Computed values

crystal, symmetry, theory, vibrational contribution to the free energy at 50 K [meV atom⁻¹], vibrational contribution to the free energy at 100 K [meV atom⁻¹], vibrational contribution to the free energy at 200 K [meV atom⁻¹], vibrational contribution to the free energy at 298 K [meV atom⁻¹], vibrational contribution to the free energy at 600 K [meV atom⁻¹], vibrational contribution to the free energy at 1000 K [meV atom⁻¹]
CsYSe4, P4/nbm, r2SCAN+rVV10, 22, 16, -11, -48, -208, -479
Ag2VO2(AsO4), "P-1, #2", r2SCAN, 64, 61, 46, 23, -81, -275